| compound | space group | theory | lowest optical phonon frequency at Γ (imaginary shown as negative) [cm-1] |
|---|---|---|---|
| Rh2I5Br | Cm | rev-vdW-DF2 | 52.17 |
| Al2NiRu | P4/mmm | DFT-r2SCAN | 169.7 |
| In6Sr2Si | P-3m1 | DFT-PBEsol | 31.84 |
| Al3Cu2CoNbScLi | Pm | DFT-PBEsol | 112.3 |